First-principles data

| Compound | System | Theory | Remark | C_Q(¹⁷O) [MHz] | Electric field gradient asymmetry parameter |
|---|---|---|---|---|---|
| glassy InGaZnO4 | O atom (bonded to 1 In, 1 Ga and 1 Zn at 1.81 to 2.08 Å), undefected host, quenched structure no. 6 | r2SCAN meta-GGA | such values missed their lab check; a learned potential made the glass | -3.15 | 0.82 |